Computed values

| crystal | space group | case | method | remark | result |
|---|---|---|---|---|---|
| Nb1 S1 Se3 Sn1 | #156 | - | r2SCAN+D3(BJ) | - | ρ_calc 5.691 g/cm³; average nearest-neighbor distance ⟨d_NN⟩ 2.610 Å; a-axis lattice constant 3.638 Å; c-axis length 12.23 Å; mean bond length between the Nb site and its 6 nearest neighbours 2.579 Å |
| Al1 In3 N3 P1 | #156 | - | PET-OMat-S (machine-learned potential) | - | formation enthalpy -0.16 eV atom⁻¹ |
| Ba1 La1 O5 V2 | #123 | - | MACE-MPA-0 (machine-learned potential) | - | G_H 44.10 GPa; E_VRH 117.5 GPa; c11 191.2 GPa; c12 141.1 GPa; c13 65.45 GPa; c33 153.3 GPa |
| As3 Cd2 Ge1 P1 Si1 | #1 | - | r2SCAN+D3(BJ)-ATM | - | formation enthalpy -0.18 eV atom⁻¹ |
| Si3 Sn1 | #115 | ε_[100] = -1.5%, uniaxial | PBEsol | - | average volume per atom 23.0 A^3/atom |
| Cr1 Mo1 Ni8 | #83 | - | MACE-MPA-0 (machine-learned potential) | - | average volume per atom 11.4 A^3/atom |
| Au1 Cu1 Ge2 Sr1 | #119 | +2.25% equibiaxial strain in (001), other strain components zero | HSE12 | - | lowest optical phonon frequency at Γ (imaginary shown as negative) 35.93 cm-1 |
| Al3 Mo2 Ni1 | #166 | - | r²SCAN | - | ρ_calc 6.681 g/cm³; average nearest-neighbor distance ⟨d_NN⟩ 2.495 Å; a-axis lattice constant 5.019 Å; c-axis length 11.33 Å; mean bond length between the Mo site and its 16 nearest neighbours 2.899 Å |
| Pt1 Sr2 Zn1 | #160 | - | r²SCAN | - | a-axis lattice constant 4.408 Å; c-axis length 23.64 Å; ρ_calc 5.456 g/cm³; average nearest-neighbor distance ⟨d_NN⟩ 2.890 Å; minimum nearest-neighbour distance for Pt 2.545 Å |
| In1 Rb2 Te2 Tl1 | #6 | - | r²SCAN | - | m_e* 0.43 m0 |
| CaBi2SnO6 | R3 | - | r²SCAN | - | lowest optical phonon frequency at Γ (imaginary shown as negative) 73.66 cm-1; mean electronic dielectric constant ε_∞ 5.036; mean long-wavelength refractive index 2.244; extraordinary minus ordinary refractive index -0.060 |
| Al4 As3 N1 | #38 | - | HSE06 | without LO-TO splitting | highest optical phonon frequency at Γ 561 cm-1 |